When a Cr interstitial defect next to a substitutional In atom in diamond cubic Si (charge 0, spin 5/2, about C3v symmetry, nucleus: In with 4 Si at 2.45 to 2.60 Å and 1 Cr at 2.64 Å, part of the defect, 2.64 Å from the atom with the most spin) is calculated with HSE06 (remark: rough, as it's sensitive to the k-mesh; the isotropic part lacks core polarization), the principal ¹¹⁵In hyperfine value (smallest in size) is -19.0 MHz, the principal ¹¹⁵In hyperfine value (middle in size) is -19.0 MHz and the principal ¹¹⁵In hyperfine value (largest in size) is -26.3 MHz.